{"formula": "Nb5S8", "sg": "C2/m", "xc": "r²SCAN+rVV10", "elongation of the equilibrium shape": 1.03, "flatness of the equilibrium shape": 5.46, "share of the equilibrium shape on its main form of face [%]": 73, "mean surface energy of the equilibrium shape [J/m²]": 0.52, "formation energy of a 5 nm particle [eV per atom]": -1.184, "sphericity of the equilibrium shape": 0.58}
{"formula": "Sr2Sn", "sg": "Pnma", "case": "(0 0 1) surface", "xc": "the study of adsorption in HSE06+D4 (starting from r²SCAN's structures)", "adsorption energy of CO by HSE06+D4 [eV]": -0.93}
{"formula": "Au(NO2)(NO3)4", "sg": "P21/c", "case": "(1 1 0) surface", "xc": "r²SCAN+rVV10", "surface energy [J/m2]": 0.25}
{"formula": "TiFe14Al", "sg": "Cmmm", "xc": "r2SCAN", "volume [Å³/atom]": 12.0}